First-principles data

zinc blende Si0.5Ge0.5, mercury substituting for silicon, an ordered alloy, charge -1, spin 1/2, about Cs symmetry, nucleus: Ge with 3 Si at 2.37 to 2.38 Å and 1 Hg at 2.63 Å, with the most spin
functional: HSE06
remark: sensitive to the k-mesh; the isotropic part lacks core polarization
smallest-magnitude principal value of the ⁷³Ge hyperfine tensor: -28.6 MHz
germanium-73 hyperfine tensor eigenvalue with the middle absolute value: -28.7 MHz
⁷³Ge principal hyperfine coupling constant (largest in magnitude): -78.6 MHz